formula, system, functional, shortest Ta-Mo distance [Å], Bader charge of the Ta solute [e], "expansion normal to the boundary, relative to the clean one [Å]"
Ta-doped Σ11(113)[1-10] symmetric tilt grain boundary in bcc Mo, "substituted for Mo, areal solute concentration 3.04 atoms/nm²", DFT (r2SCAN), 2.68, 0.83, 0.02